Simulation summary

- orthorhombic perovskite SrZrO3 (space group Pnma): r²SCAN density 5.43 g/cm³, energy above competing phases -38 meV/atom, cohesive energy 6.79 eV/atom [lab value: density = 5.48 g/cm³]